Gd2SiO5 (P21/c), (100) surface, ending in O over Gd, O and SiO | r2SCAN meta-GGA | surface energy 0.85 J/m²